DFT results

Q: What does PBEsol on HSE06 geometries give for the Li_{In} defect in cubic In₂O₃ (charge -1, spin 1/2, on the In site with 6 O at a mean 2.19 Å, about C1 symmetry, nucleus: In with 6 O at 2.13 to 2.26 Å, 2.26 Å from the atom with the most spin) (remark: this charge is never the stable one; the isotropic part lacks core polarization)?
A: The A_iso(¹¹⁵In) is -74.7 MHz and the anisotropic ¹¹⁵In hyperfine interaction constant b (A∥ = a + 2b) is -2.24 MHz.